{"compound": "BNZr2", "space_group": "No. 63", "system": "interstitial palladium", "method": "r2SCAN meta-GGA", "remark": "with one B atom pushed out of its site", "excess volume of the cell with one added Pd atom over the pristine cell [Å3]": 22.7}
{"compound": "Dy4Ti3SnO14", "space_group": "R-3m", "method": "r2SCAN meta-GGA", "remark": "4f moments left out", "net spin moment [μ_B/atom]": 0.00}